First-principles data

Crystal & Space group & Method & Result \\
\hline
rhombohedral ordered Cs$_{0.375}$Rb$_{0.125}$K$_{0.5}$Cl & R$\bar{3}$m, No. 166 & r2SCAN+rVV10 & energy offset between the first and second valence bands 0.00 eV \\
orthorhombic LaYNiRh & Amm2 & DFT (r2SCAN) & unscreened plasma frequency 4.05 eV; RMS Fermi velocity 4.92 ×10⁵ m/s; ρ·λ 15.2 ×10⁻¹⁶ Ω m²; minimum plasma frequency 3.69 eV; largest principal plasma frequency 4.31 eV; product of resistivity and electron mean free path along the most favourable axis 13.9 ×10⁻¹⁶ Ω m² \\